When C2 Hf1 Si1 in P3m1 is calculated with DFT (PBEsol), the static dielectric constant ε_0 is 18.0.
We ran DFT (PBEsol) on B2NP in P-4m2 (remark: doubtful) and found that its static dielectric constant ε_0 is 10.4.
When ordered K0.25Na0.75I in Pm-3m is calculated with DFT (PBE), the static dielectric constant ε_0 is 10.9.
We ran DFT (PBEsol) on β-NaN3 (initialized in the R-3m phase) and found that its static dielectric constant ε_0 is 5.0. Experiment gives it a static permittivity of 6.4.